{"formula": "3R beta-CuCNS", "sg": "R3m", "case": "Se substituting for Cu, 1 in 16", "xc": "LDA", "remark": "doubtful: it includes the strain energy of another functional's geometry", "energy of substitution [eV]": 2.52}
{"formula": "Sc2Pt3CuSi4", "sg": "P-4m2", "case": "Co substituting for Pt (12-fold site), 1 in 12", "xc": "r2SCAN", "energy of substitution [eV]": 1.26}
{"formula": "Zr4MnRh3", "sg": "P4/mmm", "case": "substitutional Ta impurity at the Zr site (8-fold site), 1 in 16", "xc": "LDA", "remark": "doubtful: it includes the strain energy of another functional's geometry", "energy of substitution [eV]": 1.09}
{"formula": "orthorhombic BeSiN2", "sg": "Pna21", "case": "Rh substituting for Si, 1 in 8", "xc": "r2SCAN+D3(BJ)", "energy of substitution [eV]": 7.65}
{"formula": "Pd7BiAs2", "sg": "Fmmm", "case": "substitutional Au impurity at the Pd site (4-fold site), 1 in 21", "xc": "PET-OMAD-S (machine-learned potential)", "remark": "doubtful", "energy of substitution [eV]": 1.13}
{"formula": "Mn3N2", "sg": "I4/mmm", "case": "Bi substituting for Mn (5-fold site), 1 in 24", "xc": "PET-OMat-S (machine-learned potential)", "energy of substitution [eV]": 4.69}
{"formula": "MgIn2GeN4", "sg": "I-42m", "case": "substitutional Zn impurity at the Mg site, 1 in 4", "xc": "PBEsol", "energy of substitution [eV]": 1.57}
{"formula": "Ba2Pt3AuGa4", "sg": "P-4m2", "case": "substitutional Al impurity at the Pt site (4-fold site), 1 in 12", "xc": "PBEsol", "remark": "doubtful", "energy of substitution [eV]": 0.73}
{"formula": "wurtzite indium bismuthide", "case": "substitutional Te impurity at the Bi site, 1 in 18", "xc": "PET-OMAD-S (machine-learned potential)", "energy of substitution [eV]": -0.70}
{"formula": "BaCaZnBi2", "sg": "Cmc21", "case": "substitutional Ge impurity at the Bi site (8-fold site), 1 in 12", "xc": "SevenNet-l3i5 (machine-learned potential)", "energy of substitution [eV]": 0.39}
{"formula": "CsTaP2O8", "sg": "C2/m", "case": "substitutional F impurity at the O site (site 2 of 3), 1 in 24", "xc": "r2SCAN+rVV10", "remark": "doubtful: it includes the strain energy of another functional's geometry", "energy of substitution [eV]": 0.96}
{"formula": "AgCu7", "sg": "P2/m", "case": "substitutional Au impurity at the Cu site (site 5 of 5), 1 in 28", "xc": "HSE06", "remark": "doubtful: it includes the strain energy of another functional's geometry", "energy of substitution [eV]": -0.26}
{"formula": "alpha-tin monosulfide", "sg": "Pnma", "case": "substitutional Co impurity at the Sn site, 1 in 16", "xc": "PBEsol", "energy of substitution [eV]": 1.95}
{"formula": "V2P (divanadium phosphide)", "sg": "Pnma", "case": "substitutional Hf impurity at the vanadium site (13-fold site), 1 in 16", "xc": "r2SCAN+SOC", "remark": "doubtful: it includes the strain energy of another functional's geometry", "energy of substitution [eV]": -0.54}
{"formula": "MoAl5", "sg": "P6322", "case": "substitutional Ti impurity at the Al site (site 3 of 3), 1 in 30", "xc": "r2SCAN+SOC", "remark": "doubtful: it includes the strain energy of another functional's geometry", "energy of substitution [eV]": -0.05}
{"formula": "orthorhombic lanthanum titanium trioxide", "case": "substitutional Sc impurity at the La site, 1 in 8", "xc": "PBEsol", "energy of substitution [eV]": 1.36}